Calculated properties

compound	space group	system	theory	remark	result
reaction Rh(EtCp)* + O* → Rh* + cyclo[C(CH2CH3)CH(O)CHCHCH]* on Rh(100)	-	-	rev-vdW-DF2	the saddle is only one stage's, and another may be higher; DFT didn't follow the whole path	Rh-C distance in the transition state (breaking bond) 2.08 Å; C-O distance in the transition state (forming bond) 2.01 Å; magnitude of the transition state's imaginary frequency (rigid slab) 367 cm-1; net Bader charge on the adsorbate in the transition state -0.49 e; zero-point correction to the forward barrier -0.03 eV
rock-salt MgO with 2 Cd for Mg in 16 formula units	-	one quasi-random cell, stress-free, space group Fmmm, pseudocubic axes a ≤ b ≤ c, single domain at 0 K and fixed strain	PBEsol	the same calculation in r2SCAN+rVV10 missed its lab check; r2SCAN+rVV10 misses the rise in permittivity seen in real (Be,Mg)O films	mean static permittivity 12.4; static permittivity along a 12.4; static permittivity along b 12.4; static permittivity along c 12.5
hydroxylated SnO2(rutile)(110), 4.7 nm⁻² terminal / 4.7 nm⁻² bridging OH, with 0.8 nm⁻² OH → Br	-	surface area of 1.29 nm² per cell	r2SCAN+rVV10	from a provisional projection; sensitive to the slab's thickness	mean ICOHP of the intact back bonds to O before the modification (surface Sn bonded to 1 Br of the added atoms) -4.54 eV; mean ICOHP of the intact back bonds to O after the modification (surface Sn bonded to 1 Br of the added atoms) -4.53 eV
aqueous oxidation of the Si-Sb bond of SiH2(OH)-SbH2 (a cluster model of antimony-doped silicon) by H2SO5	-	3 additional explicit water molecules, 1 M preassociated etchant, single-step oxidation	r2SCAN-D4/SMD//B3LYP-D4	this method missed its lab check; the change with temperature is unreliable; a lower path may exist	log10 of the Eyring rate per bond in s⁻¹ (80 °C, 1 mol/L of preassociated etchant) 3.6; log10 of the Eyring rate per bond in s⁻¹ (130 °C, 1 mol/L of preassociated etchant) 3.6
gas-phase dissociative ionization e⁻ + Co(EtCp)(OH) → Co(OH)⁺ + EtCp + 2 e⁻	-	-	PBE0-D3(BJ)//ωB97X-D3(BJ)	not checked against measurements	thermochemical threshold energy at 0 K 11.38 eV
O_i near the a-Al2O3/a-InGa3Zn2O8 interface	-	depth 2.2 Å in a-InGa3Zn2O8 from interface 1, q = +2: 1 Al, 1 In and 1 Zn neighbours, q = -2: 2 Al, 1 Ga and 1 Zn neighbours	TASK	one site in one model; includes a wider rearrangement of the stack; the defect moves or rebonds away from this site; not converged with the cell's size; its depth differs with its charge; the same calculation in HSE06 missed its lab check	effective correlation energy U (charge 0) 0.70 eV; effective correlation energy U (charge -1) -1.59 eV
an adatom of Ni on free-standing monolayer WSe2 (2H) under 4% biaxial tension	-	-	rev-vdW-DF2	the same atoms are lower as another defect; not checked against measurements	formation energy when neutral (from fcc Ni) 1.88 eV
hydroxylated monoclinic HfO2(-111), with 2.3 terminal OH and 2.3 bridging OH per nm²	-	surface Hf atom (bonded to 6 O, and to N of the adsorbate; 1.5 Å below the adsorbate-free surface's top heavy atom; one of 2 alike) beside the adsorbed product of the step O-H* + W(NtBu)2(NMe2)2 → O-W(NtBu)2(NMe2)* + HNMe2, coverage 0.76 per nm²	r2SCAN+rVV10	the product may have lower forms	shortest bond length Hf-O 2.05 Å; longest bond length Hf-O 2.22 Å; bond length Hf-N (to the adsorbate) 2.29 Å
BiSbTe3	P2/m	Pb on Bi's site, an ordered alloy	r2SCAN+rVV10	-	Bader charge of the Pb atom (defect charge -1) 0.68 e
subsurface interstitial N under the Co/Si-terminated CoSi(100) surface	-	the most weakly bound atom of an adsorbed layer of 10.3 N atoms/nm² (8 per cell), with the others left on the surface, most stable site up to 2.15 Å deep	rev-vdW-DF2	metastable, as a structure with a displaced host atom lies lower	vibrational frequency of N in the fixed host (lowest of three modes) 401 cm⁻¹; vibrational frequency of N in the fixed host (middle of three modes) 460 cm⁻¹; vibrational frequency of N in the fixed host (highest of three modes) 790 cm⁻¹
interstitial O near the interface of SiO2 on the polar faces of GaN	-	0.2 Å into the GaN from interface 1, the Ga face, (0001), of GaN against SiO2, bonded to 2 Ga + 1 N at charge +2, bonded to 3 Ga at charge -2	HSE06	one site in one model; this method missed its lab check	isotropic N-14 hyperfine coupling of the atom with the most spin (charge state +1) 36.5 MHz
hexagonal La2O3	P-3m1	Hf on La's site next to interstitial H, charge -1, spin 1/2, about Cs symmetry, nucleus: La with 7 O at 2.33 to 2.76 Å, 4.07 Å from the atom with the most spin, mean of 2 alike	PBEsol on HSE06 geometries	a lower, rearranged state exists; the cell is far too small for this state	net spin on the atom (in its Voronoi cell) 0.006 electrons
antipolar orthorhombic (Pbca) ZrO2 with Be on 3.12% of the cation sites and compensating vacancies on 1.56% of the O sites	-	clamped to the polar phase's (001) plane at 0% biaxial strain, in its own lowest orientation, one quasi-random Zr31BeO63 cell	r²SCAN	not checked against measurements	shortest edge of the pseudocubic cell 5.036 Å; middle edge of the pseudocubic cell 5.089 Å; longest edge of the pseudocubic cell 5.286 Å
amorphous indium-zinc oxide (2:1 In:Zn)	-	O atom (of a hydroxyl; neighbours Zn at 2.09 Å (which has 3 O), In at 2.33 Å (6 O), In at 2.35 Å (6 O); H at 0.982 Å; 0.98 Å from the defect) at interstitial H (charge -1; as a hydroxyl; nearest metals Zn at 2.4 Å, Zn at 2.6 Å, In at 2.7 Å, In at 2.8 Å and In at 2.8 Å)	LAK on r2SCAN geometries	such values missed their lab check; a learned potential made the glass; it may ionize in a larger cell; metals trap two of the electrons, and in HSE06 such forms are almost never as stable as charge +1	quadrupole coupling C_Q of ¹⁷O -5.50 MHz; field-gradient asymmetry η 0.28
tungsten carbide	P-6m2	He interstitial defect, ground-state configuration, 3 W and 6 C around He, gaseous He as reservoir	RPBE on rescaled r2SCAN geometries	not checked against measurements	solution energy (without zero-point energy) 5.66 eV; solution energy (with zero-point energy from r2SCAN) 5.80 eV
Mg-doped GaP (F-43m, 6.25% of Ga sites substituted, 1.5×10²¹ cm⁻³)	-	periodic neutral impurities, r2SCAN lattice of the undoped host, spin-orbit coupling neglected	LAK on r2SCAN geometries	the same calculation in HSE06 missed its lab check	optical effective mass (undoped host with as many holes in rigid bands) 0.510 m_e; unscreened plasma energy (undoped host with as many holes in rigid bands) 2.04 eV
pristine InP(110) surface	-	etch step *InCl + Cl2(g) → *InCl-Cl + Cl (on 1 P), where Cl is shared with In (Cl2 splitting its Cl-Cl bond; once the site has reacted with 1 Cl2), surface area of 1.47 nm² per cell	rev-vdW-DF2//r2SCAN+rVV10	not checked against measurements	adsorption energy before reaction (negative if bound) -0.75 eV; reaction energy (from the separated reactants to the product) -2.27 eV
amorphous indium gallium zinc oxide with an atomic ratio of In:Ga:Zn = 1:4:1	-	O atom (neighbours Ga at 1.82 Å (which has 4 O), Zn at 1.87 Å (4 O), Zn at 1.95 Å (4 O)), defect-free melt-quenched model 6, after rearrangement to a lower-energy configuration, 1 eV broadening, energies calibrated against the measured peak of ZnO	r2SCAN with a full core hole	not checked against measurements; a learned potential made the glass	peak cross-section of the O K-edge absorption (1st of 2 peaks) 1.27 Mb; peak cross-section of the O K-edge absorption (2nd of 2 peaks) 0.32 Mb
amorphous indium gallium zinc oxide with an atomic ratio of In:Ga:Zn = 1:2:1	-	Ga atom (bonded to 4 O; 2.89 Å from the defect) at interstitial H (charge +1; as a hydroxyl; nearest metals Ga at 2.4 Å, Ga at 2.8 Å, Ga at 2.8 Å, Zn at 2.8 Å and Ga at 2.9 Å)	LAK on r2SCAN geometries	such values missed their lab check; a learned potential made the glass; includes a lasting rearrangement of the glass; the sign means little, as η is near 1	quadrupole coupling C_Q of ⁷¹Ga -22.5 MHz
wurtzite GaN	P63mc	Be on Ga's site next to interstitial F, charge -1, spin 1/2, about Cs symmetry, nucleus: Be with 1 F at 1.54 Å and 3 N at 1.80 to 1.82 Å, part of the defect, 3.12 Å from the atom with the most spin	DD-PBE0 on HSE06 geometries	-	isotropic ⁹Be hyperfine coupling a 0.66 MHz; axial ⁹Be hyperfine coupling b (A∥ = a + 2b) -0.49 MHz; quadrupole coupling eQVzz/h of ⁹Be 0.82 MHz; net spin on the atom (in its Voronoi cell) 0.000 electrons
TaBr5·(CH3)3CNH2 adduct preceding gas-phase protolysis to Ta((CH3)3CNH)Br4 and HBr	-	total electron spin 0	PBE0-D3(BJ)//ωB97X-D3(BJ)	not checked against measurements	enthalpy at 298 K relative to the separated reactants -118.9 kJ/mol
clean (001)-oriented C54 TiSi2 surface	-	O atom (bonded to C; one of 2 alike) of intact adsorbed dicobalt hexacarbonyl tert-butylacetylene, adsorption density 0.64 nm⁻²	RPBE ΔSCF on r2SCAN+rVV10 geometries	not checked against measurements; the thin slab distorts; the surface is metastable, as it has a lower form; partly dissociated, with a bond stretched by over 18%; a charge-transfer final state, so the main line may lie higher	core-level O 1s binding-energy shift (relative to O bonded to C in gaseous CCTBA, after adding the adsorbate-free surface's work function) -2.92 eV
Mo_4/β-Si3N4(0001) (bare surface)	-	lowest-energy geometry found, no chemical reaction with the support	PBEsol	the same calculation in r2SCAN+rVV10 missed its lab check; an atom lies within the surface; the intact adatom is only metastable; the surface is metastable, as it has a lower form	binding energy per atom against isolated adatoms (positive if bound) 0.18 eV
reaction Ru(Me-amd)2(CO)2* → Ru(Me-amd)2(CO)* + CO* on Ru(0001) precovered with 7.5 O per nm²	-	1.59 nm² cell, Me-amd: N,N'-dimethylacetamidinate	harmonic transition-state theory on rev-vdW-DF2	this method missed its lab check on clean surfaces' barriers; the barrier may be far too high, as the path may not begin at the reactant's lowest pose; may be too fast, as any rise to the separated fragments isn't counted	log10 of the forward rate constant in s⁻¹ (200 °C) 5.1; log10 of the forward rate constant in s⁻¹ (300 °C) 6.5; log10 of the forward rate constant in s⁻¹ (400 °C) 7.5; log10 of the reaction probability per collision from the gas (300 °C, if the layer doesn't block it) 0.0